Computed values

Task: estimate the HISS result for a Si dangling bond (backed by three O) with added OH near the interface of SiO2 on Si0.75Ge0.25(001) strained to Si (3.6 Å into the amorphous SiO2 from interface 2) (remark: one site in one model; the site was built around H, so may be tight; a lower structure may be missing; not checked against measurements).
Answer: passivation reaction energy (exothermic negative), exchanging atoms with O2 and H2 gas molecules, Fermi level at mid-gap of Si0.75Ge0.25 -5.75 eV and passivation reaction energy (negative if exothermic) from H2O, releasing 1/2 H2, Fermi level at mid-gap of Si0.75Ge0.25 -2.99 eV